Simulation summary

We ran HSE on Ba_{Cs} in Cs2ZrBr5I (I4mm) (1 in every 8 substituted) and found that its calculated widest gap near the Fermi level is 2.920 eV, its net spin moment of the cell is 1 μB and its largest spin moment on one atom is 0.291 μB. When a freestanding sheet of ScAgP2Se6 (P-31c) (3L) is calculated with r2SCAN+D3(BJ)-ATM, the cleavage energy is 0.25 J/m2. We ran r²SCAN on FrAlGe (P4/nmm) and found that its calculated band gap is 0.00 eV. When a (100) film of VRh8 (about 8 Å thick ({110} on the underlying cubic axes), with Ni for the outermost Rh) is calculated with DFT-LDA, the density of states within about 0.2 eV of the Fermi level is 1.582 states/eV per atom and the largest spin moment on one atom is 0.017 μB. We ran MS0 on V_{As} (q = 0) (site 3 of 4) in InAl5As6 (R3) (24-atom supercell, elemental reference states) (remark: doubtful: it includes the strain energy of another functional's geometry) and found that its formation energy is 4.74 eV. We ran HSE12 on PbRuO3 (P21/m) and found that its hole mass (harmonic mean over directions) is 0.726 m_e. We ran LAK on V_{Pt} (q = 0) (site 3 of 4) in Sc2TiPt9 (P4/mmm) (supercell of 24 atoms) and found that its density of states within about 0.4 eV of the Fermi level is 0.505 states/eV per atom. We ran r²SCAN on the (010) surface of Y2CoMnO6 (P21/c) (11.1 Å film) and found that its ionization energy is 5.03 eV. We ran AM05 on Pb_{Al} in hcp aluminum (P63/mmc) (1 in every 48 substituted) and found that its density of states within about 0.4 eV of the Fermi level is 0.447 states/eV per atom. When a (110) film of ScPd (about 9 Å thick) is calculated with HSE, the work function is 2.72 eV. We ran r2SCAN+SOC on AgPtCu10 (I4/mmm) and found that its formation energy is 0.01 eV/atom. We ran OFR2 on Sn_{Cu} in chalcopyrite CuBSe2 (1 in every 8 substituted) (remark: doubtful: it includes the strain energy of another functional's geometry) and found that its substitution energy is 3.34 eV. We ran SCAN+rVV10 on a neutral Zr vacancy (site 2 of 2) in Zr2Ti2CrN5 (R3m) (40-atom cell) and found that its density of states within about 0.4 eV of the Fermi level is 0.294 states/eV per atom, its spin polarisation near the Fermi level is -6.00 % and its largest spin moment on one atom is 2.690 μB. We ran r2SCAN+rVV10+SOC on Ti4N (Cmmm) and found that its volume is 14.5 Å³/atom. We ran BLYP on In substituting for Zn in LaPd4ZnAl2 (R-3m) (1 in 4) (remark: doubtful: it includes the strain energy of another functional's geometry) and found that its substitution energy is 1.23 eV. We ran HLE17 on TiNbNi (Ima2) and found that its density of states within about 0.2 eV of the Fermi level is 1.166 states/eV per atom. We ran r2SCAN+rVV10 on Mn_{Zn} in Cd2HgZnTe4 (P-42m) (1 in every 4 substituted) and found that its substitution energy is -0.10 eV. We ran r²SCAN on the FrNa2SbS4(1 0 0) surface (I-42m) (3.7 Å thick layer) and found that its surface energy is 0.28 J/m2. When the Ni2CuAl(1 0 0) surface (I4/mmm) (7.4 Å thick layer) is calculated with MACE-MPA-0 (machine-learned potential), the surface energy is 1.92 J/m2. When Ti_{Nb} in Nb3Mo5 (Im-3m) (1 in every 12 substituted) is calculated with r²SCAN, the substitution energy is -0.06 eV. When Hf4VC5 (I4/mmm) is calculated with HSE (remark: doubtful: it includes the strain energy of another functional's geometry), the formation energy is -0.85 eV/atom. When La3YSc4Pt8 (I4/mmm) is calculated with GGA-PBEsol, the formation energy is -1.08 eV/atom. When the Fe2Co2Ge(0001) surface (R-3m) (8.2 Å thick layer) is calculated with HSE, the density of states within about 0.2 eV of the Fermi level is 0.365 states/eV per atom, the spin polarisation near the Fermi level is -44.14 % and the largest spin moment on one atom is 3.321 μB. We ran HSE on Fe_{Ta} (site 3 of 3) in tetragonal pentatantalum trisilicide (10% Fe-doped) and found that its density of states within about 0.4 eV of the Fermi level is 0.279 states/eV per atom, its spin polarisation near the Fermi level is 3.60 %, its net spin moment of the cell is 3.598 μB and its largest spin moment on one atom is 3.336 μB. When the ScZr4N5(1 1 0) surface (I4/m) (5.1 Å thick layer) is calculated with HSE, the calculated band gap is 0.00 eV. We ran r²SCAN on Te_{S} (q = 0) (site 2 of 5) in ZrMo3S5Te3 (P3m1) (supercell of 36 atoms) and found that its density of states within about 0.4 eV of the Fermi level is 0.185 states/eV per atom, its spin polarisation near the Fermi level is 29.82 % and its largest spin moment on one atom is 0.329 μB. We ran HSE on a neutral Ga vacancy (site 1 of 2) in Sc3Ga2Al3N8 (P3m1) (64-atom cell) and found that its mean outward shift of the defect site's first shell of neighbours is 0.236 Å and its largest shift of a host atom is 0.247 Å. When Al_{Fe} (15-fold site) in Fe5Si3 (P63/mcm) (1 in every 20 substituted) is calculated with HSE, the substitution energy is 0.45 eV. We ran r2SCAN+D4 on V_{Te} (q = 0) (next to 3 Hg and 1 Zn) in MgHgZn2Te4 (P3m1) (32-atom supercell, elemental reference states) and found that its formation energy is 1.90 eV. When Cd substituting for Zn in Tl2ZnSnSe4 (I-42m) (1 in 4) is calculated with r²SCAN, the substitution energy is 0.07 eV. We ran r2SCAN+SOC on Sn_{Cu} in B2 PdCu (1 in every 16 substituted) and found that its substitution energy is -1.80 eV. We ran vdW-DF3-opt2 on BaSrMg2Ag2 (Fmm2) (remark: doubtful: it includes the strain energy of another functional's geometry) and found that its energy of mixing from BaMgAg and SrMgAg in the I4/mmm structure is 1.510 meV/atom.